According to LC-ωPBE-D3(BJ)/SMD//B3LYP-D4 with no outer waters, the aqueous conversion of [Cr(C6H5O2)(H2O)4]²⁺ (octahedral, quartet, ligand bound by 1 phenolic O and 1 phenolic OH, protonated at coordinated phenolic O) to [Cr(C6H5O2)(H2O)5]²⁺ (octahedral, quartet, ligand bound by 1 phenolic O, protonated at phenolic O) (balanced by liquid water; ligand, in any protonation state: catecholate) (remark: not checked against measurements) has a standard Gibbs energy difference (products − reactants) at 25 °C of 3.5 kJ/mol.
According to r2SCAN-D4/SMD//B3LYP-D4 with no outer waters, the aqueous conversion of [WO(C2H4NO2)(OH)2(H2O)] (distorted octahedral, doublet, ligand bound by 1 amine N and 1 carboxyl O) to [WO(C2H5NO2)(OH)3] (trigonal bipyramidal, doublet, ligand bound by 1 carboxyl O, protonated at amine N) (balanced by liquid water; ligand, in any protonation state: glycinate) (remark: not checked against measurements) has a standard Gibbs energy difference (products − reactants) at 25 °C of -0.5 kJ/mol.
At the ωB97M-V/SMD//B3LYP-D4 with no outer waters level, the aqueous conversion of [Ce(C3H3O4)(H2O)7]³⁺ (tricapped trigonal prismatic, singlet, ligand bound by 2 carboxyl O, protonated at carboxyl O) to [Ce(C3H3O4)(H2O)8]³⁺ (tricapped trigonal prismatic, singlet, ligand bound by 1 carboxyl O, protonated at carboxyl O) (balanced by liquid water; ligand, in any protonation state: malonate) (remark: not checked against measurements) shows a standard Gibbs energy difference (products − reactants) at 25 °C of 6.0 kJ/mol.
According to LC-ωPBE-D3(BJ)/SMD//B3LYP-D4 with no outer waters, the aqueous conversion of [Sr(C3H2O4)(H2O)7] (square antiprismatic, singlet, ligand bound by 1 carboxyl O) to [Sr(C3H2O4)(H2O)6] (capped trigonal prismatic, singlet, ligand bound by 1 carboxyl O) (balanced by liquid water; ligand, in any protonation state: malonate) (remark: not checked against measurements) has a standard Gibbs energy difference (products − reactants) at 25 °C of 0.2 kJ/mol.
At the ωB97M-V/SMD//B3LYP-D4 with no outer waters level, the aqueous conversion of [Au(C2H6NO)(H2O)2]²⁺ (square planar, singlet, ligand bound by 1 alcohol O and 1 amine N) to [Au(C2H7NO)(OH)(H2O)]²⁺ (square planar, singlet, ligand bound by 1 alcohol OH and 1 amine N, protonated at coordinated alcohol O) (balanced by liquid water; ligand, in any protonation state: ethanolamine) (remark: not checked against measurements) shows a standard Gibbs energy difference (products − reactants) at 25 °C of 5.0 kJ/mol.
According to ωB97M-V/SMD//B3LYP-D4 with 12 explicit outer waters and a learned potential's vibrations, the aqueous conversion of [Ce(C3H2O4)2(H2O)4] (square antiprismatic, singlet, ligand bound by 4 carboxyl O) to [Ce(C3H2O4)2(H2O)5] (capped square antiprismatic, singlet, ligand bound by 4 carboxyl O) (balanced by liquid water; ligand, in any protonation state: malonate) (remark: not checked against measurements; unsure by about 10 kJ/mol) has a standard Gibbs energy difference (products − reactants) at 25 °C of 10.0 kJ/mol.
At the r2SCAN-D4/SMD//B3LYP-D4 with no outer waters level, the aqueous conversion of [V(NH2OH)(H2O)5]³⁺ (octahedral, triplet, ligand bound by 1 O on N, protonated at amine N) to [V(NH2OH)(H2O)6]³⁺ (capped trigonal prismatic, triplet, ligand bound by 1 O on N, protonated at amine N) (balanced by liquid water; ligand, in any protonation state: hydroxylamine) (remark: not checked against measurements) shows a standard Gibbs energy difference (products − reactants) at 25 °C of 32.2 kJ/mol.
According to r2SCAN-D4/SMD//B3LYP-D4 with no outer waters, the aqueous conversion of [Pb(C2H7NO)2(H2O)]²⁺ (roughly square pyramidal, singlet, ligand bound by 2 alcohol OH and 2 amine N, protonated at coordinated alcohol O ×2) to [Pb(C2H7NO)2]²⁺ (seesaw, singlet, ligand bound by 2 alcohol OH and 2 amine N, protonated at coordinated alcohol O ×2) (balanced by liquid water; ligand, in any protonation state: ethanolamine) (remark: not checked against measurements) has a standard Gibbs energy difference (products − reactants) at 25 °C of -2.4 kJ/mol.
According to ωB97M-V/SMD//B3LYP-D4 with no outer waters, the aqueous conversion of [Fe(C2H8N2)(OH)(H2O)3]⁺ (distorted octahedral, quintet, ligand bound by 2 amine N) to [Fe(C2H8N2)(OH)(H2O)2]⁺ (trigonal bipyramidal, quintet, ligand bound by 2 amine N) (balanced by liquid water; ligand, in any protonation state: ethylenediamine) (remark: not checked against measurements) has a standard Gibbs energy difference (products − reactants) at 25 °C of -4.5 kJ/mol.
According to LC-ωPBE-D3(BJ)/SMD//B3LYP-D4 with no outer waters, the aqueous conversion of [Pb(C4H3O6)(H2O)]⁻ (distorted seesaw, singlet, ligand bound by 1 alcohol O, 1 alcohol OH and 1 carboxyl O, protonated at coordinated alcohol O) to [Pb(C4H4O6)(OH)]⁻ (trigonal pyramidal, singlet, ligand bound by 2 carboxyl O, protonated at alcohol O ×2) (balanced by liquid water; ligand, in any protonation state: L-tartrate) (remark: not checked against measurements) has a standard Gibbs energy difference (products − reactants) at 25 °C of 14.5 kJ/mol.
According to ωB97M-V/SMD//B3LYP-D4 with 12 explicit outer waters and a learned potential's vibrations, the aqueous conversion of [Mo(C2H4O7P2)(H2O)4]⁻ (octahedral, quartet, ligand bound by 2 phosphoryl O, protonated at alcohol O) to [Mo(C2H5O7P2)(OH)(H2O)3]⁻ (octahedral, quartet, ligand bound by 2 phosphoryl O, protonated at alcohol O and phosphoryl O) (balanced by liquid water; ligand, in any protonation state: 1-hydroxyethane-1,1-diphosphonate) (remark: not checked against measurements; unsure by about 10 kJ/mol) has a standard Gibbs energy difference (products − reactants) at 25 °C of 15.0 kJ/mol.
At the r2SCAN-D4/SMD//B3LYP-D4 with no outer waters level, the aqueous conversion of [Ge(C6H5O7)]⁻ (distorted trigonal pyramidal, singlet, ligand bound by 1 alcohol O and 2 carboxyl O, protonated at carboxyl O) to [Ge(C6H6O7)(OH)]⁻ (trigonal pyramidal, singlet, ligand bound by 1 alcohol O and 1 carboxyl O, protonated at carboxyl O ×2) (balanced by liquid water; ligand, in any protonation state: citrate) (remark: not checked against measurements) shows a standard Gibbs energy difference (products − reactants) at 25 °C of 16.0 kJ/mol.
At the LC-ωPBE-D3(BJ)/SMD//B3LYP-D4 with no outer waters level, the aqueous conversion of [Ce(C4H5O6)(H2O)6]³⁺ (dodecahedral, singlet, ligand bound by 1 alcohol O and 1 carboxyl O, protonated at alcohol O and carboxyl O ×2) to [Ce(C4H5O6)(H2O)7]³⁺ (tricapped trigonal prismatic, singlet, ligand bound by 1 alcohol O and 1 carboxyl O, protonated at alcohol O and carboxyl O ×2) (balanced by liquid water; ligand, in any protonation state: L-tartrate) (remark: not checked against measurements) shows a standard Gibbs energy difference (products − reactants) at 25 °C of 7.7 kJ/mol.
According to LC-ωPBE-D3(BJ)/SMD//B3LYP-D4 with no outer waters, the aqueous conversion of [CeF4(H2O)3]⁻ (distorted capped trigonal prismatic, doublet) to [CeF4(H2O)]⁻ (trigonal bipyramidal, doublet) (balanced by liquid water) (remark: not checked against measurements) has a standard Gibbs energy difference (products − reactants) at 25 °C of -27.8 kJ/mol.
At the ωB97M-V/SMD//B3LYP-D4 with 12 explicit outer waters and a learned potential's vibrations level, the aqueous conversion of [TiO(C2H4O2)(OH)2]²⁻ (square pyramidal, singlet, ligand bound by 2 alcohol O) to [Ti(C2H4O2)(OH)4]²⁻ (octahedral, singlet, ligand bound by 2 alcohol O) (balanced by liquid water; ligand, in any protonation state: ethylene glycol) (remark: not checked against measurements; unsure by about 10 kJ/mol) shows a standard Gibbs energy difference (products − reactants) at 25 °C of 7.0 kJ/mol.
At the r2SCAN-D4/SMD//B3LYP-D4 with no outer waters level, the aqueous conversion of [Ga(C5H8NO2)(H2O)4]²⁺ (octahedral, singlet, ligand bound by 1 amine N and 1 carboxyl O) to [Ga(C5H9NO2)(OH)(H2O)4]²⁺ (octahedral, singlet, ligand bound by 1 carboxyl O, protonated at amine N) (balanced by liquid water; ligand, in any protonation state: L-prolinate) (remark: not checked against measurements) shows a standard Gibbs energy difference (products − reactants) at 25 °C of -4.2 kJ/mol.
At the r2SCAN-D4/SMD//B3LYP-D4 with no outer waters level, the aqueous conversion of [Sc(NO3)(OH)(H2O)4]⁺ (distorted pentagonal bipyramidal, singlet, ligand bound by 2 O) to [Sc(NO3)(OH)(H2O)3]⁺ (octahedral, singlet, ligand bound by 2 O) (balanced by liquid water; ligand, in any protonation state: nitrate) (remark: not checked against measurements) shows a standard Gibbs energy difference (products − reactants) at 25 °C of 23.0 kJ/mol.
According to LC-ωPBE-D3(BJ)/SMD//B3LYP-D4 with no outer waters, the aqueous conversion of [GeCl2(H2O)] (trigonal pyramidal, singlet) to [GeCl2(H2O)2] (seesaw, singlet) (balanced by liquid water) (remark: not checked against measurements) has a standard Gibbs energy difference (products − reactants) at 25 °C of 17.4 kJ/mol.
At the ωB97M-V/SMD//B3LYP-D4 with no outer waters level, the aqueous conversion of [Cu(HO2)(H2O2)(O2)(H2O)] (square planar, triplet, ligand bound by 2 O and 1 OH, protonated at O ×2 and coordinated O) to [Cu(HO2)(H2O2)(O2)(H2O)] (square pyramidal, triplet, ligand bound by 3 O and 1 OH, protonated at O ×2 and coordinated O) (ligand, in any protonation state: peroxide) (remark: not checked against measurements; a ligand is largely a radical, so the oxidation state is only formal) shows a standard Gibbs energy difference (products − reactants) at 25 °C of -11.6 kJ/mol.
At the LC-ωPBE-D3(BJ)/SMD//B3LYP-D4 with no outer waters level, the aqueous conversion of [FeCl3(OH)(H2O)]⁻ (trigonal bipyramidal, sextet) to [FeCl3(OH)]⁻ (tetrahedral, sextet) (balanced by liquid water) (remark: not checked against measurements) shows a standard Gibbs energy difference (products − reactants) at 25 °C of -25.3 kJ/mol.
At the ωB97M-V/SMD//B3LYP-D4 with no outer waters level, the aqueous conversion of [Bi(C2H3O2)2(H2O)5]⁺ (distorted dodecahedral, singlet, ligand bound by 3 carboxyl O) to [Bi(C2H3O2)2(H2O)4]⁺ (dodecahedral, singlet, ligand bound by 4 carboxyl O) (balanced by liquid water; ligand, in any protonation state: acetate) (remark: not checked against measurements) shows a standard Gibbs energy difference (products − reactants) at 25 °C of -13.7 kJ/mol.
At the ωB97M-V/SMD//B3LYP-D4 with 12 explicit outer waters and a learned potential's vibrations level, the aqueous conversion of [Pb(C2O4)(OH)(H2O)2]⁻ (square pyramidal, singlet, ligand bound by 2 carboxyl O) to [Pb(C2O4)(OH)(H2O)]⁻ (pyramidal, with the ion at the apex, singlet, ligand bound by 2 carboxyl O) (balanced by liquid water; ligand, in any protonation state: oxalate) (remark: not checked against measurements; unsure by about 10 kJ/mol) shows a standard Gibbs energy difference (products − reactants) at 25 °C of 2.0 kJ/mol.
According to ωB97M-V/SMD//B3LYP-D4 with 12 explicit outer waters and a learned potential's vibrations, the aqueous conversion of [Zr(C8H4O4)(OH)2(H2O)3] (capped trigonal prismatic, singlet, ligand bound by 2 carboxyl O) to [Zr(C8H4O4)(OH)2(H2O)2] (octahedral, singlet, ligand bound by 2 carboxyl O) (balanced by liquid water; ligand, in any protonation state: phthalate) (remark: not checked against measurements; unsure by about 10 kJ/mol) has a standard Gibbs energy difference (products − reactants) at 25 °C of 2.0 kJ/mol.
At the r2SCAN-D4/SMD//B3LYP-D4 with no outer waters level, the aqueous conversion of [Au(C2H3O2)(OH)(H2O)2]⁺ (square planar, singlet, ligand bound by 1 carboxyl O) to [Au(C2H4O2)(OH)2(H2O)]⁺ (square planar, singlet, ligand bound by 1 carboxyl O, protonated at carboxyl O) (balanced by liquid water; ligand, in any protonation state: acetate) (remark: not checked against measurements) shows a standard Gibbs energy difference (products − reactants) at 25 °C of -2.0 kJ/mol.